Computed values

the study of doping limits (r²SCAN+rVV10, against HSE06's band edges) predicts that GeSi4H2 (P-3m1, #164) has a p-type doping limit above the valence-band top of -1.05 eV and a n-type doping limit below the conduction-band bottom of -0.28 eV.
the study of doping limits (r²SCAN, against HSE06's band edges) gives CdHgO2 (R-3m, #166) a p-type doping limit above the valence-band top of -0.09 eV and a n-type doping limit below the conduction-band bottom of -1.12 eV.
the study of doping limits (r²SCAN+rVV10, against HSE06's band edges) predicts that rock-salt calcium selenide has a p-type doping limit above the valence-band top of -0.64 eV and a n-type doping limit below the conduction-band bottom of -1.29 eV.
the study of doping limits (r²SCAN+rVV10, against HSE06's band edges) predicts that GaSiAsSe (P-6m2, #187) has a p-type doping limit above the valence-band top of -0.23 eV and a n-type doping limit below the conduction-band bottom of 0.20 eV.
the study of doping limits (r²SCAN, against HSE06's band edges) predicts that In2AsP (I-42d, #122) has a p-type doping limit above the valence-band top of -0.51 eV and a n-type doping limit below the conduction-band bottom of -1.14 eV.
the study of doping limits (r²SCAN, against HSE06's band edges) gives B3 beryllium telluride a p-type doping limit above the valence-band top of -0.96 eV and a n-type doping limit below the conduction-band bottom of 0.62 eV.
the study of doping limits (r²SCAN+rVV10, against HSE06's band edges) predicts that GaInSb2 (Pmc21, #26) has a p-type doping limit above the valence-band top of -0.93 eV and a n-type doping limit below the conduction-band bottom of -0.43 eV.
the study of doping limits (r²SCAN+rVV10, against HSE06's band edges) predicts that HgZnBeTe3 (C2221) has a p-type doping limit above the valence-band top of -0.55 eV and a n-type doping limit below the conduction-band bottom of 0.77 eV.
the study of doping limits (r²SCAN, against HSE06's band edges) gives SnGe9 (I-4, #82) a p-type doping limit above the valence-band top of -1.55 eV and a n-type doping limit below the conduction-band bottom of -0.60 eV.
the study of doping limits (r²SCAN+rVV10, against HSE06's band edges) predicts that AlIn7As8 (P-42m, #111) has a p-type doping limit above the valence-band top of -0.46 eV and a n-type doping limit below the conduction-band bottom of -1.01 eV.
the study of doping limits (r²SCAN, against HSE06's band edges) predicts that CuSi2N3 (Cmc21, #36) has a p-type doping limit above the valence-band top of -0.75 eV, a n-type doping limit below the conduction-band bottom of 2.63 eV and a lower doping limit of -0.75 eV.
the study of doping limits (r²SCAN+rVV10, against HSE06's band edges) gives InBiBaS4 (Pnma, #62) a p-type doping limit above the valence-band top of 0.67 eV, a n-type doping limit below the conduction-band bottom of 0.54 eV and a higher doping limit of 0.67 eV.
the study of doping limits (r²SCAN+rVV10, against HSE06's band edges) predicts that GeSi5 (Pbam) has a p-type doping limit above the valence-band top of -0.78 eV and a n-type doping limit below the conduction-band bottom of -0.73 eV.
the study of doping limits (r²SCAN+rVV10, against HSE06's band edges) predicts that BaGa4Se7 (Pmn21) has a p-type doping limit above the valence-band top of -0.07 eV, a n-type doping limit below the conduction-band bottom of 0.75 eV and a higher doping limit of 0.75 eV.
the study of doping limits (r²SCAN+rVV10, against HSE06's band edges) gives Al2In4MgSiP8 (P2, #3) a p-type doping limit above the valence-band top of 1.09 eV, a n-type doping limit below the conduction-band bottom of 0.59 eV and a lower doping limit of 0.59 eV.
the study of doping limits (r²SCAN, against HSE06's band edges) predicts that ScAgSrTeO6 (Pc, #7) has a p-type doping limit above the valence-band top of 2.14 eV.